DFT results

hybrid DFT (HSE06) gives C5Si3Ti2 (space group Imm2, #44) a calculated lowest direct band-gap energy E_dir of 1.883 eV.
r²SCAN+D3(BJ)-ATM predicts that SrSiF6 (space group R-3) (on the lattice of CaSiF6) has a calculated lowest direct band-gap energy E_dir of 8.936 eV.
DFT (LDA) gives mercury selenide (space group Pnma, #62) (remark: doubtful: the gap is so narrow that the bands may be crossed or inverted) a calculated lowest direct band-gap energy E_dir of 0.101 eV. Experiment gives HgSe (F-43m) a band gap of 0.0 eV (zero-gap material).
hybrid DFT (HSE06) predicts that Cs2MgCl4 (space group I4/mmm) has a calculated lowest direct band-gap energy E_dir of 6.343 eV.